| Compound | Symmetry | Case | Functional | Remark | Result |
|---|---|---|---|---|---|
| tetragonal barium triselenide | P-42_1m, tetragonal | N-for-Se substitution, Wyckoff 2c, x = 0, y = 0.5, z = 0.17 | r2SCAN+rVV10 with HSE06 band edges | - | zero-phonon transition energy for hole capture by the q = -1 defect 1.13 eV; relaxation energy for hole capture in charge state -1 0.45 eV; mean phonon energy E_ph for capture of a hole by the -1 charge state 25 meV; Huang–Rhys factor (lower bound) for hole capture in the -1 charge state 18.1; classical NMP hole-capture barrier (initial charge state -1) 0.26 eV; luminescence peak if a centre of charge -1 captures a hole radiatively 0.68 eV |
| rhombohedral BaPb2(CO3)2F2 (0001) surface | R-3m, rhombohedral | Pb termination above CO3 | r2SCAN+rVV10 | - | surface energy σ 0.25 J/m² |
| orthorhombic TbGa (001) surface | Cmcm, orthorhombic | TbGa termination above TbGa | r2SCAN | - | vacuum work function 3.28 eV |
| GaRhO3 | R-3c, rhombohedral | statistically disordered mixed crystal | r2SCAN | - | alloy mixing energy E_mix 23.8 meV per atom; regular-solution interaction parameter 0.238 eV per shared site; mass per unit volume 7.22 g/cm³; volume in excess of the Vegard's law prediction 0.5 % |
| cubic yttrium oxide | - | Ca-for-Y substitution adjacent to a Ge-for-Y substitution | PBE0 | - | binding energy of the complex (isolated defects minus complex) for Ca(Y)^× + Ge(Y)^• ⇌ (Ca(Y)–Ge(Y))^• 0.79 eV; binding energy of the complex (isolated defects minus complex) for Ca(Y)′ + Ge(Y)^• ⇌ (Ca(Y)–Ge(Y))^× 0.42 eV; binding energy of the complex (isolated defects minus complex) for Ca(Y)′ + Ge(Y)′ ⇌ (Ca(Y)–Ge(Y))′′ -0.18 eV |
| triclinic In2O(PO4) | P-1, triclinic | Cl-for-O substitution, 2i site at (0.26, 0.99, 0.04), under the growth conditions most favorable for the defect | r2SCAN with HSE06 band edges | further charges may be stable | formation energy at the VBM for charge state +1 -0.73 eV |
| tetragonal ZnBeGe2N4 | I-4, tetragonal | N vacancy | DD-RSH-CAM | - | (+1/0) CTL above the VBM 3.05 eV; (+1/0) CTL below the CBM 1.31 eV; (0/−1) CTL above the VBM 3.68 eV; (0/−1) CTL below the CBM 0.69 eV |
| TiO2 | I41/amd | Hf migration by the vacancy mechanism, anatase, on Ti's site, paired with a vacancy of Ti, charge -4 | HSE06 | The r2SCAN search in 216 sites also met a path whose top is at only about 2.3 eV | migration energy in the (1 0 -1) plane 2.80 eV; highest transition state energy for dopant hopping 2.80 eV |
| brannerite-type copper metavanadate (010) surface | C2/m, monoclinic | a half layer of CuV2O6 termination above CuV2O6, from the bulk band edges | r2SCAN | - | electron affinity χ 6.07 eV |
| Mg2CdZnS4 | I-42m | Ce on Cd's site, in the growth that favours it most | r2SCAN with HSE06 band edges | further charges may be stable | formation energy at the VBM for charge state +2 -0.89 eV; formation energy at the VBM for charge state +1 -0.70 eV; formation energy at the VBM for charge state 0 2.63 eV |
| Ba4CoNbO8 | Cmmm | (010) surface, ending in O over Ba2O, from the bulk band edges | r2SCAN+U | - | ionization energy 3.17 eV |
| Na3AgO2 | Ibam | V on Na's site, site 8g at 0 0.26 0.25 | r2SCAN with HSE06 band edges | further charges may be stable | unpaired electron count at charge +3 1; unpaired electron count at charge +2 2; unpaired electron count at charge 0 2; unpaired electron count at charge -1 1; unpaired electron count at charge -2 0.00 |
| gamma-TiCu (101) surface | P4/nmm, tetragonal | Cu termination above Cu | r2SCAN | - | vacuum work function 4.24 eV |
| B1 magnesium oxide | - | B-for-Mg substitution adjacent to a F-for-O substitution | PBE0 | B_Mg–F_O(-2) can rearrange into a lower defect; B_Mg–F_O can rearrange into a lower defect; at or just beyond a band edge in HSE06 | (−1/−2) CTL above the VBM 6.99 eV; (−1/−2) CTL below the CBM 0.29 eV |
| monoclinic BiMgVO5 | P2_1/c, monoclinic | Si-for-vanadium substitution | HSE06 | further charges may be stable | (0/−1) CTL above the VBM 0.69 eV; (0/−1) CTL below the CBM 3.71 eV |
| monoclinic Ba3As2P4O16 | C2/c, monoclinic | interstitial As, Δμ at the growth limit of lowest defect ΔH_f | r2SCAN with HSE06 band edges | further charges may be stable | formation energy with the Fermi level at midgap 3.31 eV |